DFT results

Formula & Space group & Functional & Mean atomic volume [Å³ per atom] \\
\hline
La2Ag3Au & Pmm2 & r2SCAN & 24.6 \\